{"formula": "Si-I", "case": "platinum substitutional, ground-state structure at each charge state q", "xc": "r²SCAN", "remark": "the spin is unsure", "lowest principal value of the force dipole tensor at defect charge q = -1, Fermi level at the top of the valence band (positive when it dilates the crystal) [eV]": -7.9, "intermediate principal value of the force dipole tensor (elastic dipole, positive for dilation of the crystal) in the -1 charge state, E_F at the valence band top [eV]": -2.0, "largest elastic dipole eigenvalue at charge -1, Fermi energy at the valence-band maximum (positive if the lattice expands) [eV]": 6.6}
{"formula": "amorphous multicomponent oxide with In, Ga and Zn cations in a mole ratio of 3:1:2", "case": "Zn atom (bonded to 4 O; 3.67 Å from the defect) at an O vacancy holding one H (charge -1; as H on metal; the missing O was bonded to 3 In; nearest metals In at 1.5 Å, In at 2.2 Å, Ga at 2.5 Å, In at 2.7 Å and In at 3.5 Å)", "xc": "HSE06 on r2SCAN geometries", "remark": "such values missed their lab check; a learned potential made the glass; it may ionize in a larger cell; metals trap two of the electrons, and in HSE06 such forms are almost never as stable as charge +1; includes a lasting rearrangement of the glass", "C_Q(⁶⁷Zn) [MHz]": -12.8}
{"formula": "reaction cyclo[CH(SiI)CHCHCHCH]* → cyclo[CH(Si)CHCHCHCH]* + I* on Si-terminated TiSi(210) (axes b < c < a)", "xc": "harmonic transition-state theory on optB88-vdW//rev-vdW-DF2", "remark": "the same calculation in rev-vdW-DF2 missed its lab check on barriers", "log10 of the forward rate constant in s⁻¹ at 200 °C": 3.4, "log10 of the forward rate constant in s⁻¹ at 300 °C": 4.8, "log10 of the forward rate constant in s⁻¹ at 400 °C": 5.9, "log10 of the reverse rate constant in s⁻¹ at 300 °C, per site at unit coverages": 7.1}
{"formula": "gas-phase reaction TaCl4(NSi2H6) → TaCl4 + NSi2H6", "case": "NSi2H6: disilylamido", "xc": "PBE0-D3(BJ)", "remark": "not checked against measurements", "bond-breaking enthalpy at 298 K [kJ mol⁻¹]": 363.7, "ΔS(298 K, 1 bar) for the reaction [J/(mol K)]": 211}
{"formula": "amorphous Al2O3 on amorphous InGaZnO4", "case": "O atom (bonded to 1 H at 0.98 Å, 1 Ga at 1.91 Å and 1 Zn at 1.92 Å; bonded to the added H; 1.7 Å into the amorphous InGaZnO4 from the interface) at an O vacancy with added 2 H (charge +4; 1.8 Å into the amorphous InGaZnO4 from the interface) in a stack", "xc": "PBEsol ΔSCF on HSE06 geometries", "remark": "atoms' shifts narrowly missed their lab check; one small model of the interface; includes a wider rearrangement of the stack; atoms move off their sites; the passivant doesn't stay bonded at the defect; the defect has rebonded away from its first site", "ΔE_B(O 1s) relative to the same atom in the defect-free system [eV]": 3.07, "initial-state part of the defect-induced O 1s BE shift (same atom, with vs. without the defect) [eV]": 2.54, "screening part of the defect-induced O 1s core-level shift (same atom, with vs. without the defect) [eV]": 0.53}
{"formula": "Σ11 (441)/(-2-25)[1-10] asymmetric tilt grain boundary in CsCl-type NiAl", "xc": "r²SCAN", "remark": "not checked against measurements", "grain boundary energy [J m-2]": 1.075, "ΔV/A [Å]": 0.36}
{"formula": "gaseous SnMe(vinyl)", "case": "name: methyl(vinyl)tin", "xc": "ωB97M-V//ωB97X-D3(BJ)", "energy change of the cation on relaxation from the neutral geometry [eV]": -0.37, "E(anion//anion) − E(anion//neutral) [eV]": -0.11}
{"formula": "the reaction SiClI* → SiI* + Cl* on Ni-terminated δ-Ni2Si(100) (axes b < a < c)", "xc": "harmonic transition-state theory on rev-vdW-DF2", "remark": "this method missed its lab check on barriers; a bond is so stretched that an adsorbate may be little more than its pieces", "log10 of the reverse rate constant in s⁻¹ at 300 °C, per site at unit coverages": 6.9}
{"formula": "the reactant complex of the gas-phase reaction HfI4 + Si(OH)(CH3)(OSiH3)2 → Hf(OSi(CH3)(OSiH3)2)I3 + HI", "case": "singlet; second reactant: a molecular model of a silanol beside a methyl; surface modeled: a low-k organosilicate", "xc": "ωB97M-V//ωB97X-D3(BJ)", "remark": "not checked against measurements", "ΔH_298 with respect to the isolated reactants [kJ mol⁻¹]": -80.9}
{"formula": "single Ni atom adsorbed on the pristine β-Si3N4(0001) surface", "case": "no reaction with the surface", "xc": "GGA-PBEsol", "remark": "the same calculation in r2SCAN+rVV10 missed its lab check; the surface is metastable, as it has a lower form", "energy released on adsorbing a free atom from vacuum (positive if exothermic) [eV]": 5.12}
{"formula": "amorphous multicomponent oxide with In, Ga and Zn cations in a mole ratio of 2:1:2", "case": "O atom (bonded to 1 In and 3 Zn; 3.15 Å from the defect) at an O vacancy holding one H (charge +1; as H on metal; the missing O was bonded to 3 In and 1 Zn; nearest metals Zn at 1.8 Å, In at 2.2 Å, In at 2.4 Å, In at 2.6 Å and In at 3.2 Å)", "xc": "HSE06 on r2SCAN geometries", "remark": "such values missed their lab check; a learned potential made the glass", "nuclear quadrupole coupling constant C_Q of ¹⁷O [MHz]": 1.96}
{"formula": "clean Ge(001)-2x1, Si top layer", "case": "reaction Si2H6(g) → Si2H5* + H* (dissociative adsorption) at the two atoms of one dimer (bare Si and bare Si), 2.56 nm² supercell", "xc": "transition-state theory on RPBE//r2SCAN+rVV10", "remark": "r2SCAN+rVV10 missed its lab check on barriers", "log10 of the gas-surface reaction rate in s⁻¹ per free site at a reactant gas pressure of 1 Torr and 300 °C": -2.4, "log10 of the gas-surface reaction rate in s⁻¹ per free site at a reactant gas pressure of 1 Torr and 400 °C": -1.8, "log10 of the gas-surface reaction rate in s⁻¹ per free site at a reactant gas pressure of 1 Torr and 500 °C": -1.4}
{"formula": "amorphous multicomponent oxide with In, Ga and Zn cations in a mole ratio of 1:2:1", "case": "Ga atom (bonded to 4 O; 3.27 Å from the defect) at interstitial H (charge -1; as H on metal; nearest metals Zn at 1.6 Å, In at 1.9 Å, Ga at 2.8 Å, In at 2.9 Å and In at 2.9 Å)", "xc": "LAK on r2SCAN geometries", "remark": "such values missed their lab check; a learned potential made the glass; usually not the lowest form at this charge; the sign means little, as η is near 1", "gallium-71 quadrupolar coupling C_Q [MHz]": -14.5}
{"formula": "alpha-Ge", "case": "bismuth-vacancy complex (Bi_Ge–Va_Ge), overall spin moment 1 μB when the defect charge is 0, 2 μB when it is -1", "xc": "HISS", "remark": "the spin is unsure; such values missed their lab check", "reorganization energy in charge state 0, from the optimized geometry of charge state -1 [eV]": 0.11, "S_HR in charge state 0, from the geometry of charge state -1": 11, "effective vibrational quantum ħΩ at charge 0 along the generalized coordinate Q between charge states 0 and -1 [meV]": 10, "reorganization energy in charge state -1, from the optimized geometry of charge state 0 [eV]": 0.14, "S_HR in charge state -1, from the geometry of charge state 0": 12, "effective vibrational quantum ħΩ at charge -1 along the generalized coordinate Q between charge states 0 and -1 [meV]": 11}
{"formula": "m-HfO2", "case": "oxygen self-interstitial, charge +1, spin 1/2, about C1 symmetry, nucleus: O with 1 O at 1.38 Å and 3 Hf at 2.17 to 2.77 Å, part of the defect and with the most spin", "xc": "HSE", "¹⁷O Fermi contact term [MHz]": -43.7, "¹⁷O axial hyperfine parameter b with A∥ = a + 2b [MHz]": -102, "net unpaired spin inside the atomic Voronoi polyhedron [electrons]": 0.551, "atomic s spin population ρ_s (PAW sphere) [electrons]": 0.009, "PAW-sphere p spin population of the atom [electrons]": 0.503}
{"formula": "a-InGaZnO4 (low density, 5.24 g/cc)", "case": "Zn atom (bonded to 4 O; 3.80 Å from the defect) at an O vacancy holding one H (charge +1; as H on metal; the missing O was bonded to 2 In and 1 Ga; nearest metals Ga at 1.8 Å, In at 2.3 Å, In at 2.4 Å, Ga at 3.3 Å and In at 3.4 Å)", "xc": "LAK on r2SCAN geometries", "remark": "such values missed their lab check; a learned potential made the glass", "C_Q(⁶⁷Zn) [MHz]": 26.5}
{"formula": "substitutional Ni on Ru sites at the Σ3 (111)[1-10] STGB in CsCl-structured RuAl", "case": "solute coverage 6.49 atoms/nm²", "xc": "PBEsol + Landauer transport", "remark": "the same calculation in r2SCAN missed its lab check on pure metals' clean boundaries; the solute hardly binds there; the solute's site lies off the boundary plane; may not be converged", "solute contribution to the specific grain boundary resistance [fΩ m²]": -0.6, "AR [fΩ m²]": 0.897, "mean electron reflectivity [%]": 55.4, "Landauer conductance divided by cross-sectional area [×10¹⁵ S/m²]": 0.6181}
{"formula": "ZrO2:(Ca,Mo) in the polar Pca2₁ phase, on 3.12% and 3.12% of cation sites respectively", "case": "fully relaxed Zr30CaMoO64 supercell, one special quasi-random structure", "xc": "GGA-PBEsol", "mean static relative permittivity at constant strain": 27.9, "ε_aa(0) at fixed strain, a being the long axis": 23.7, "ε_b at fixed strain (static)": 30.2, "ε_c at fixed strain (static, polar axis)": 29.9}
{"formula": "the aqueous cleavage of the Ge-H bond of Ge(GeH3)2(SiH3)-H (a cluster model of SiGe) by F⁻", "case": "3 further explicit waters, etchant at 1 mol/L, direct path with no adduct", "xc": "PBE0-D3(BJ)/SMD//B3LYP-D4", "remark": "this method missed its lab check; ωB97M-V's barriers for Ge and SiGe are far above those from measured etch rates", "activation free energy at 25 °C (largest rise from the reactants or any earlier minimum) [kJ mol⁻¹]": 168.0, "log10 of the per-bond transition state theory rate in s⁻¹ at 25 °C in 1 M etchant": -16.6}
{"formula": "a-InZnO (In:Zn = 2:1)", "case": "O atom (neighbours Zn at 2.10 Å (which has 4 O), In at 2.13 Å (5 O), In at 2.15 Å (6 O), In at 2.21 Å (6 O)), quenched sample no. 2, free of defects", "xc": "HSE06 ΔSCF on r2SCAN geometries", "remark": "not checked against measurements; a learned potential made the glass", "O 1s BE shift vs. mean O BE of the defect-free film [eV]": 0.25}
{"formula": "clean (0001) surface of ruthenium", "case": "reaction C5H7O2* + NH3 → Hacac + NH2* at a full inhibitor layer of acetylacetone (enol) (bound by Hacac → C5H7O2* + ½ H2; 2.5 per nm²), surface cell area 1.57 nm²", "xc": "RPBE//r2SCAN+rVV10", "remark": "r2SCAN+rVV10 missed its lab check on layers' densities and losses", "final-state energy with products adsorbed, relative to reactants at infinite separation [eV]": 0.50, "reaction energy to the fully separated products, referenced to the separated reactants [eV]": -0.85, "reaction energy from the separated reactants to the separated products, with the surface annealed [eV]": -0.84, "desorption energy of the gaseous by-product [eV]": -1.35}
{"formula": "orthorhombic IrSi", "sg": "Pnma", "case": "0.2 at% Ir above stoichiometry", "xc": "RPBE + dilute-defect thermodynamics", "remark": "the same calculation in r2SCAN missed its lab check on diffusion in compounds; the perfect crystal would probably distort at 0 K; a lower path may exist; the crystal distorts easily, so it may depend on the cell; may not be converged with the cell's size", "E_a^eff (V_Ir, a axis, 300 °C), formation + migration [eV]": 5.21, "E_a^eff (V_Si, a axis, 300 °C), formation + migration [eV]": 2.29, "effective activation energy for diffusion along a via the Ir antisite-vacancy pair at 300 °C (formation + migration) [eV]": 1.89, "effective activation energy for diffusion along a via the Si antisite-vacancy pair at 300 °C (formation + migration) [eV]": 10.29, "effective activation energy for divacancy-mediated diffusion along the a axis at 300 °C (formation + migration) [eV]": 4.65, "E_a,eff(Ir_i, ∥a, 300 °C), formation plus migration [eV]": 2.94}
{"formula": "second intermediate in the aqueous cleavage of the In-As bond of In(OH)2(H2O)-AsH2 (a cluster model of InAs) by water (helped by NH3)", "case": "3 further explicit waters, etchant at 1 mol/L, a path on which the metal first binds the new group; at this point: with the bond whole and a new group other than water on the metal", "xc": "B3LYP-D4/C-PCM", "length of the In–As bond to the leaving group [Å]": 2.869, "d(In–N) of the new bond [Å]": 2.298, "new bond–leaving group bond angle [°]": 88}
{"formula": "reaction Ti(CH3CH(CH3)O)* + H* → Ti* + CH3CH(CH3)OH* on Al-terminated γ-TiAl(110)", "xc": "optB88-vdW//rev-vdW-DF2", "remark": "this method puts whole depositions too far uphill", "reaction energy at infinite separation of the adsorbed species [eV]": 1.92}
{"formula": "diamond (C)", "case": "copper substitutional, growth conditions chosen to minimise the dopant's formation energy, chemical potentials of 0 eV (Cu) and 0.12 eV (C) referenced to the elements", "xc": "r2SCAN with HSE06 band edges", "remark": "not converged with the cell's size; the defect may not keep this charge in a larger cell; an unsure finite-size correction; not checked against measurements", "charge-state +3 formation energy (E_F at the VB maximum) [eV]": 8.89}
{"formula": "heavily titanium-doped β-Ga2O3 (C2/m) with dopants occupying 8.33% of the gallium sites (3.2×10²¹ atoms/cm³)", "case": "ordered neutral dopants, site CN = 6 (O neighbors), undoped-host lattice (r2SCAN), w/o SOC", "xc": "TASK on r2SCAN geometries", "remark": "not checked against measurements", "doping-induced valence band edge shift (aligned at the host cores) [eV]": -0.043, "retained spectral weight at the valence band maximum (VBM) [%]": 98, "percentage contribution of titanium to the valence band maximum (VBM) [%]": 0.2, "exchange splitting of the valence band maximum (minority minus majority spin) [eV]": -0.012, "shift of the conduction band minimum on doping, referenced to the host atomic cores [eV]": 0.259, "retained spectral weight at the conduction band minimum (CBM) [%]": 90}
{"formula": "the gas-phase reaction GaH2F → GaH + HF", "xc": "r2SCAN-D4//PBE0-D3(BJ)", "remark": "not checked against measurements", "ΔH_rxn at 298 K [kJ mol⁻¹]": 177.9}
{"formula": "Pd", "sg": "Fm-3m", "case": "N trapped at a vacancy, N next to 5 Pd", "xc": "PBEsol on rescaled r2SCAN geometries", "remark": "not checked against measurements; run without spin, though r2SCAN would give the crystal moments", "binding energy of interstitial nitrogen to the vacancy excluding ZPE (positive for attraction) [eV]": 0.39, "trapping energy of interstitial nitrogen at the vacancy (positive if trapping is favourable, including r2SCAN zero-point energy) [eV]": 0.37}
{"formula": "cyclo[CCCHCHCH] adsorbed on Si/Ti-terminated C54-TiSi2(131) (axes a < b < c)", "xc": "r2SCAN+rVV10//rev-vdW-DF2", "remark": "the same calculation in rev-vdW-DF2 missed its lab check", "energy of formation from CH4(g) and H2(g) [eV]": 5.20}
{"formula": "gaseous RuCl2(NH2)", "case": "name: amidodichlororuthenium", "xc": "B2GP-PLYP-D3(BJ)//ωB97X-D3(BJ)", "remark": "not checked against measurements; spin-contaminated", "first vertical ionization energy [eV]": 8.86, "adiabatic ionization energy [eV]": 8.72}
{"formula": "amorphous multicomponent oxide with In, Ga and Zn cations in a mole ratio of 1:3:6", "case": "Zn atom (bonded to 5 O at 1.97 to 2.43 Å), quenched sample no. 4, free of defects", "xc": "r2SCAN with semicore states", "remark": "such values missed their lab check; a learned potential made the glass", "C_Q(⁶⁷Zn) [MHz]": 19.9}
{"formula": "monoclinic YAl3N4", "sg": "Cm", "case": "gallium dopant on an yttrium site, ordered alloy", "xc": "DD-RSH-CAM", "lower limit of the stable charge states [e]": 0.00}